Si: the Si(001) surface with 1 C, 1 Si, 1 Sn and 2 H added, structure 85f3ce by PBEsol → energy relative to the starting structure -1.74 eV
SiC: 4H-SiC with 3 C and 1 O added, and 2 Si removed, structure a46659 by PBEsol → energy relative to the starting structure -0.16 eV